First-principles data

compound	space group	system	method	remark	ΔE_sub [eV]
LiNbO3-type ZnTiO₃	-	Mn-on-Ti substitution (Mn_Ti), 1 in 8	r2SCAN+rVV10	-	4.12
ordered Cd₀.₇₅Hg₀.₂₅Te	I4̄2m	Sb-on-Cd substitution (Sb_Cd) (site 2 of 2), 1 in 15	DFT (LDA)	doubtful: it includes the strain energy of another functional's geometry	2.08
MgCuInTe₃	Cm	Ga-on-In substitution (Ga_In), 1 in 6	DFT (LDA)	-	0.00
TaNb₅Mo₆	C2/m	Hf-on-Nb substitution (Hf_Nb) (site 3 of 3), 1 in 10	DFT-PBEsol	-	0.30
Mg3CdO4	Pmn21	Ga substituting for Cd, 1 in 4	DFT-HSE06	doubtful: it includes the strain energy of another functional's geometry	-0.38
W3ReSSe7	P1	Mo substituting for W (next to 2 S and 4 Se), 1 in 6	rVV10	doubtful: the cells may differ in a second way, such as a distortion that only some of them made, so their differences needn't come from the stated change	-0.49
ordered NbMoS₁.₅Se₂.₅	P3m1	Sb-on-Se substitution (Sb_Se) (site 2 of 5), 1 in 15	rVV10	-	1.72
MgZrGa₂	P4/mmm	Zn-on-Ga substitution (Zn_Ga), 1 in 16	DFT-PBEsol	-	0.20